First-principles data

## cubic SnZnCa2 [#225]
DFT (r2SCAN) results
density of states at the Fermi level with spin-orbit coupling: 0.17 per eV per atom

## tetragonal BiIn4Mg5 [#123]
DFT (r2SCAN) results
density of states at the Fermi level with spin-orbit coupling: 0.41 per eV per atom

## orthorhombic PtPdB [#31]
DFT (r2SCAN) results
density of states at the Fermi level with spin-orbit coupling: 0.27 per eV per atom

## Sc3Au2In [P4/mmm]
DFT (r2SCAN) results
density of states at the Fermi level with spin-orbit coupling: 0.68 per eV per atom

## monoclinic Bi2Pd3Ca [#12]
DFT (r2SCAN) results
density of states at the Fermi level with spin-orbit coupling: 0.41 per eV per atom

## tetragonal Sn2Ti4N [#139]
DFT (r2SCAN) results
density of states at the Fermi level with spin-orbit coupling: 0.74 per eV per atom

## orthorhombic AuLaBaSi3 [#69]
DFT (r2SCAN) results
density of states at the Fermi level with spin-orbit coupling: 0.54 per eV per atom

## orthorhombic RhScSb [#62]
DFT (r2SCAN) results
density of states at the Fermi level with spin-orbit coupling: 0.42 per eV per atom

## hexagonal In3IrY3Si2 [#189]
DFT (r2SCAN) results
density of states at the Fermi level with spin-orbit coupling: 0.23 per eV per atom

## trigonal In6AuSr2 [#164]
DFT (r2SCAN) results
density of states at the Fermi level with spin-orbit coupling: 0.46 per eV per atom

## CaPtBi [F-43m]
r2SCAN+rVV10 results
density of states at the Fermi level with spin-orbit coupling: 0.58 per eV per atom

## tetragonal Al2PtEuGe [#107]
DFT (r2SCAN) results
density of states at the Fermi level with spin-orbit coupling: 0.67 per eV per atom